DFT results

1. Mg1 Sc1 Zn1 (P63/mmc, hexagonal): DFT (r2SCAN) V/N 19.2 Å³ per atom
2. Fe1 P1 Pt1 (P4/nmm, tetragonal): DFT (r2SCAN) V/N 13.1 Å³ per atom
3. Mg1 Mn1 Ni1 Rh1 (F-43m, cubic): DFT (r2SCAN) V/N 13.6 Å³ per atom
4. SiH4Te (Amm2): r²SCAN+rVV10 V/N 18.3 Å³ per atom
5. B4 Eu4 F2 O11 (C2/c, monoclinic): DFT (r2SCAN) V/N 10.5 Å³ per atom
6. Br4 Cl3 Sc3 Se1 (P3m1, trigonal): r²SCAN+rVV10 V/N 27.5 Å³ per atom
7. As1 Ca1 Mg1 P1 Sr1 (Cmc21, orthorhombic): r²SCAN+rVV10 V/N 25.3 Å³ per atom
8. Ni9 Sc1 Zn2 (P4/mmm, tetragonal): DFT (r2SCAN) V/N 11.5 Å³ per atom
9. Fr4 Hf1 S4 (I-42m, tetragonal): r²SCAN+rVV10 V/N 39.7 Å³ per atom
10. Se6 Sn5 Sr1 (C2/m, monoclinic): r²SCAN+rVV10 V/N 27.6 Å³ per atom
11. In5 Mn1 Sc1 (P4/mmm, tetragonal): DFT (r2SCAN) V/N 22.6 Å³ per atom
12. Cl2 F1 N3 Sr6 (P-3m1, trigonal): DFT (r2SCAN) V/N 21.6 Å³ per atom